RPBE on r2SCAN geometries gives Hf migration by the vacancy mechanism in Ta2N in P-31m (on Ta's site, paired with a vacancy of Ta) (remark: not checked against measurements) a solute–vacancy binding energy (positive = attractive) of 0.03 eV.
r2SCAN with HSE06 band edges predicts that Ag at an interstitial site (Ag_i) in ferroelectric lithium niobate (remark: a further charge may be stable; a lower state may be missing; the guest may have taken a host atom's site) has a most positive stable charge of 5 e.
optB88-vdW//rev-vdW-DF2 gives cleavage of Si2Cl6* into SiCl2SiCl3* and Cl* on NiSi(111) with Ni/Si termination and 1.9 preadsorbed Cp per nm² (slab area 1.54 × 10⁻¹⁴ cm² per cell) (remark: the same calculation in rev-vdW-DF2 missed its lab check on clean surfaces' barriers; the clean surface's cell may differ in width) an E_TS(covered) − E_TS(clean), both relative to the gas phase of -0.18 eV.
optB86b-vdW on r2SCAN geometries predicts that vacancy-mediated migration of In in molybdenum monocarbide in P-6m2 (substitutional on the C site, paired with V_C) (remark: not checked against measurements; an upper bound; activation energies built on it missed their lab check) has a migration energy in the (001) plane of 2.53 eV, an upper-bound activation energy for migration in three dimensions of 4.45 eV and a peak energy of the highest impurity–vacancy exchange step, measured from the most strongly bound impurity–vacancy pair of 2.02 eV.
r2SCAN gives an O atom (bonded to 1 In and 3 Zn; 3.65 Å from the defect) at an O vacancy with one H 2.3 Å away (charge -1; as H on metal; the missing O was bonded to 1 Ga and 3 Zn; the metals nearest to the vacant site are Ga at 1.5 Å, Zn at 1.7 Å, Zn at 1.7 Å, Zn at 2.6 Å and In at 3.4 Å) in amorphous In-Ga-Zn oxide (In:Ga:Zn = 1:3:6) (remark: not checked against measurements; a learned potential made the glass; metals trap two of the electrons, and in HSE06 such forms are almost never as stable as charge +1; without the cell's charged background, about 0.2 eV higher per unit of positive charge; with the core hole its sign may differ) an initial-state oxygen 1s core-electron binding energy minus its mean value in the film without defects of -0.36 eV and an O 1s BE shift (initial state only, same atom, defective minus pristine) of -0.10 eV.
r2SCAN gives germanium telluride in R3m (polar rhombohedral structure, in biaxial tension in (10-10), equal strains in the plane, free along its normal) (remark: past the first instability in r2SCAN) an in-plane normal stress σ_[-12-10] at σ_max (+ for tension) of 6.24 GPa, a normal stress σ acting in the plane at 90° to [-12-10], at the highest point of the stress-strain curve (σ > 0 in tension) of 1.35 GPa, a smallest germanium–tellurium separation at maximum stress between atoms that were neighbours at zero strain of 2.7 Å and a max. Ge-Te interatomic distance at max. stress (zero-strain neighbor list) of 3.96 Å.
HSE06 on r2SCAN geometries gives an O atom (neighbours Ga at 1.97 Å (which has 6 O), In at 2.10 Å (5 O), In at 2.11 Å (4 O); 3.18 Å from the defect) at an O vacancy with one H 3.1 Å away (charge 0; as H on metal; the missing O was bonded to 1 In, 1 Ga and 2 Zn; the metals nearest to the vacant site are Zn at 1.9 Å, In at 2.2 Å, In at 2.4 Å, Ga at 2.7 Å and Ga at 3.4 Å) in In-Ga-Zn oxide (amorphous, 4:2:3 metal atomic ratio) (remark: not checked against measurements; a learned potential made the glass; it may ionize in a larger cell; this form is never the stable one in HSE06) a ¹⁷O Fermi contact term of -71.2 MHz, a smallest-magnitude ¹⁷O A-tensor principal component of -61.0 MHz, a ¹⁷O hyperfine coupling A_yy (intermediate-magnitude principal value) of -61.4 MHz and a ¹⁷O hyperfine principal value (largest in magnitude) of -91.1 MHz.
HSE06 predicts that Ni on La's site in hexagonal La2O3 in P-3m1 (charge -2, spin 1/2, about C1 symmetry, nucleus: La with 7 O at 2.37 to 2.74 Å and 1 Ni at 3.00 Å, 3.0 Å from the atom with the most spin) (remark: hardly checked against measurements for such a metal; the isotropic part lacks core polarization) has an isotropic HFCC for lanthanum-139 of -6.35 MHz and an anisotropic ¹³⁹La hyperfine coupling constant b (A∥ = a + 2b) of -0.69 MHz.
rev-vdW-DF2 gives the band of the Si-O stretch of OH bonded to Hf and Si (one mode per cell) at the reacting site after the step O-Hf(NEtMe)(OH)2* + H2O → O-Hf(OH)3* + HNEtMe (earlier: Hf(NEtMe)4 binds at O-H and loses NEtMe as HNEtMe, then H2O replaces the grafted group's NEtMe with OH, releasing HNEtMe (twice)) on alpha-cristobalite SiO2 (101) surface carrying 4.9 × 10¹⁴ single silanols/cm² (computational cell 1.6 nm² in area) (remark: such values missed their lab check in r2SCAN+rVV10; the product may have lower forms) a harmonic wavenumber of 819 cm^-1.
HSE06 on r2SCAN geometries predicts that an O atom (bonded to 3 Ga at 1.81 to 2.09 Å) in a-GaZnO (Ga:Zn = 5:1) (quenched structure 6, no defects) (remark: such values missed their lab check; a learned potential made the glass) has a ¹⁷O quadrupolar coupling constant C_Q of 4.09 MHz.
r2SCAN gives substitutional Si on the Hf site (SiHf) in ordered Hf0.5Zr0.5O2 in Pc (polar orthorhombic phase, Hf and Zr in alternate (001) planes, charge -1, C1 symmetry, atom: the defect's Si, with 3 O as neighbours) a maximum eigenvalue of the atom's 3×3 on-site Hessian block (all other atoms frozen) of 30.7 eV/Å², a second-largest eigenvalue of the single-atom Hessian (all other atoms frozen) of 25.7 eV/Å² and a smallest eigenvalue of the on-site force-constant matrix with all other atoms held fixed of 18.4 eV/Å².
a mean-field microkinetic model on optB88-vdW//rev-vdW-DF2 (worse than guessing on published processes) gives Mo growth on Mo(111) by thermal ALD with alternating Mo(N(CH3)2)4 and O3 pulses (doses: 10 Pa for 2 s then 100 Pa for 10 s, with 5 s purges) (remark: this model missed its lab check; the growth of metal is probably false, as such processes give oxides; the model has no sink for the precursor's carbon, so any that stays limits growth; saturation is unsure, as dense layers rebuild the surface; no growth of Mo, with solid MoO2 favoured; that may be false, as this functional puts deposition too far uphill) a net Mo growth per cycle at 100 °C of 0.00 atoms/nm², a net Mo growth per cycle at 200 °C of 0.00 atoms/nm² and a net Mo growth per cycle at 300 °C of 0.00 atoms/nm².
r2SCAN gives antipolar Pbca ZrO2 co-doped with 12.5% V on the cation sublattice and 6.25% N on the anion sublattice (cell and ions relaxed to zero stress, single Zr28V4O60N4 SQS cell) (remark: not checked against measurements) a shortest axis of the pseudocubic unit cell of 5.005 Å, an intermediate-length cell edge in the pseudocubic setting of 5.075 Å and a longest pseudocubic lattice parameter of 5.228 Å.
a mean-field microkinetic model on optB88-vdW//rev-vdW-DF2 (worse than guessing on published processes) gives thermal ALD of CuAl on Al/Cu-terminated η2-CuAl(001) (axes b < c < a) from Cu(hfac)(cod), then Al(CH3)3 (doses: 10 Pa for 2 s then 100 Pa for 10 s, with 5 s purges, cod: 1,5-cyclooctadiene, hfac: hexafluoroacetylacetonate) (remark: this model missed its lab check; the precursor already loosens a ligand as it lands; the model has no sink for the precursor's carbon, so any that stays limits growth; saturation is unsure, as dense layers rebuild the surface; the cycles deposit an excess of the co-reactant's metal, with solid Al2O3 favoured; the co-reactant alone keeps depositing its own metal) a net Al growth per cycle at 400 °C of 3.1 atoms/nm² and a net Cu growth per cycle at 400 °C of 0.00 atoms/nm².
HSE06 gives a missing oxygen atom near the interface of o-Hf0.5Zr0.5O2(100) on a-Al2O3 (site bonded to 2 Hf and 2 Zr, 2.8 Å on the orthorhombic Hf0.5Zr0.5O2 side of interface 2) (remark: one site in one model; this method missed its lab check; includes rebonding) a frozen-geometry +2 → +1 transition level above the valence-band top of orthorhombic Hf0.5Zr0.5O2 of 5.20 eV, a reorganization energy in the final charge state, q = +2 → +1 of 1.38 eV, a frozen-geometry +1 → +2 transition level above the valence-band top of orthorhombic Hf0.5Zr0.5O2 of 2.34 eV, a reorganization energy in the final charge state, q = +1 → +2 of 1.47 eV and a ΔQ (+2/+1) of 5.0 amu^½ Å.
r2SCAN with HSE06 band edges gives Pd at an interstitial site (Pd_i) in alpha-beryllium oxide (growth conditions chosen to minimise the dopant's formation energy, Pd chemical potential 0 eV referenced to the element) (remark: a lower state may be missing; not checked against measurements) a formation energy at the VBM for charge state +1 of 6.73 eV, a formation energy at the VBM for charge state 0 of 10.91 eV, a formation energy at the VBM for charge state -1 of 18.85 eV, a formation energy at the VBM for charge state -2 of 25.85 eV and a defect formation energy at mid-gap of 10.91 eV.